DFT results

[HSE06] calcium lanthanum cobalt oxide CaLa3Co2O8 [Cm]: sizes of the largest moments within atomic spheres (Co) = 2.48 μB
[r2SCAN with spin–orbit coupling] intermetallic Fe7Pt [Im-3m]: orbital moments (spins along a, Pt) = 0.096 μB
[r2SCAN+rVV10] C5H5NO3S [P21/c]: mean Bader basin volume (C) = 9.8 Å³, mean Bader basin volume (H) = 4.4 Å³, mean Bader basin volume (O) = 17.3 Å³, mean Bader basin volume (N) = 13.2 Å³, mean Bader basin volume (S) = 5.0 Å³
[r2SCAN] intermetallic TiVAl2 [P4/mmm]: plasma frequency = 3.27 eV, rms Fermi velocity = 3.67 ×10⁵ m/s, resistivity times mean free path = 18.7 ×10⁻¹⁶ Ω m², lowest plasma frequency = 2.92 eV, highest plasma frequency = 3.88 eV, resistivity times mean free path along best axis = 16.3 ×10⁻¹⁶ Ω m²
[r2SCAN+U+rVV10] Fe2(C2O4)(HPO4)2·4H2O [P21/c]: electron density of states mass = 31 m_e, effective density of conduction states at 300 K = 4.4e+21 per cm³, distance to the next conduction band of its spin = 0.00 eV, hole mass = 9.5 m_e, hole density of states mass = 10 m_e, effective density of valence states at 300 K = 8.3e+20 per cm³
[r2SCAN] vanadium chromium carbide V3CrC [C2/m]: log moment slope with log volume = 10.8, hydrostatic bulk modulus = 180 GPa
[r2SCAN] intermetallic SrCa4Al5Sn [P-6m2]: formation energy = -0.41 eV per atom
[r2SCAN+U] iron aluminum tungsten oxide FeAlW2O8 [P-1]: distance to the next valence band of its spin = 0.00 eV
[r2SCAN] intermetallic Gd2Ni2Sn [Cmmm]: quadrupole coupling size (Ni) = 25.6 MHz, highest NQR line (Ni) = 13.2 MHz, field gradient Vzz (Sn) = -11.4 ×10²¹ V/m², field gradient's asymmetry (Sn) = 0.64
[r2SCAN with spin–orbit coupling] K5OBrCl2 [Immm]: valence spin splitting = 0.00 meV, valence spin splitting coefficient α = 0.00 eV Å, conduction spin splitting = 0.00 meV, conduction spin splitting coefficient α = 0.00 eV Å
[r2SCAN] intermetallic SrAg3Sn [Cm]: nearest neighbours (Ag–Sn) = 2.72 Å, nearest neighbours (Sr–Ag) = 3.39 Å
[r2SCAN shifted to the HSE06 gap] Ba(O2)F [Cm]: refractive index at long wavelengths = 1.70, electronic permittivity = 2.88, refractive index at 589 nm = 1.88, birefringence at long wavelengths = 0.238, birefringence at 589 nm = 0.443, onset of direct absorption at 1 per μm = 2.22 eV
[r2SCAN] copper gallium germanide Cu12Ga3Ge [P4/mmm]: permittivity at 633 nm (ε1) = -16, permittivity at 633 nm (ε2) = 12
[r2SCAN] cerium rhodium silicide CeRhSi3 [I4mm]: interband ε2 (3 eV) = 16, interband ε2 (5 eV) = 9.3
[r2SCAN+rVV10] lead bismuth sulfide Pb4Bi2S7 [R-3m]: hole mass (in the ab plane) = 0.55 m_e, hole mass (along c) = 22 m_e
[r2SCAN+rVV10] Cs2ZrIBr5 [I4mm]: mean electron effective mass = 1.80 electron masses